PBEsol on rescaled r²SCAN geometries predicts that an additional Br atom in a-Ta$_{2}$N (in one cell, at the highest saddle of the easiest endless path, with nearby atoms Ta 2.53, Ta 2.59, Ta 2.61, Ta 2.64, Ta 2.72, Ta 2.78, Ta 2.84 Å away, without zero-point energy) (remark: not checked against measurements; a cell of the glass isn't fully settled; the settled glass's own saddles weren't calculated, which makes the barrier unsure; a most stable site has a host atom moved to another place, and a lower one may have been missed; for H in metallic glasses such barriers are mostly above the measured ones; a learned potential made the glass) has an E$_{a}$,diff of 3.20 eV. PBEsol on rescaled r²SCAN geometries gives an additional Cl atom in a-Mo$_{2}$C (in one cell, at the highest saddle of the easiest endless path, with nearby atoms Mo 2.25, Mo 2.30, Mo 2.32, Mo 2.38, C 2.56, Mo 2.72, Mo 2.86 Å away, without zero-point energy) (remark: not checked against measurements; the glass itself settled at a site, which makes this unsure; a most stable site has a host atom moved to another place, and a lower one may have been missed; for H in metallic glasses such barriers are mostly above the measured ones; a learned potential made the glass) an E$_{a}$,diff of 2.69 eV. RPBE on rescaled r²SCAN geometries predicts that an additional Br atom in a-WSi$_{2}$ (in one cell, at the highest saddle of the easiest endless path, with nearby atoms Si 2.40, W 2.48, Si 2.50, Si 2.57, Si 2.72 Å away, without zero-point energy) (remark: not checked against measurements; a site's energy may be too low, if the glass itself settled; a most stable site has a host atom moved to another place, and a lower one may have been missed; for H in metallic glasses such barriers are mostly above the measured ones; a learned potential made the glass) has an E$_{a}$,diff of 3.64 eV. r2SCAN predicts that an additional Cl atom in a-Al$_{60}$Ti$_{40}$ (in one cell, at the highest saddle of the easiest endless path, with nearby atoms Ti 2.29, Ti 2.30, Ti 2.32, Al 2.39, Al 2.40 Å away, without zero-point energy) (remark: not checked against measurements; the glass itself settled at a site, which makes this unsure; a most stable site has a host atom moved to another place, and a lower one may have been missed; the chain of hops may not join up in DFT; for H in metallic glasses such barriers are mostly above the measured ones; a learned potential made the glass) has an E$_{a}$,diff of 2.40 eV.